First-principles data

formula; space group; case; method; result
Y2CoAl4Ge2; I4/mmm; -; r²SCAN; "a 4.107 angstrom; c lattice constant 19.46 angstrom; volumetric mass density 4.957 g/cm³; mean NN distance 2.614 angstrom; minimum nearest-neighbour distance 2.414 angstrom"
Pd2Ge; P31m; Ni substituting for Ge (site 1 of 2), 1 in 9; r²SCAN; "a 6.825 angstrom; c lattice constant 3.326 angstrom; average distance from the dopant site to its 9 nearest neighbors 2.582 angstrom; ΔV/V (per-atom volumes) -0.808 %"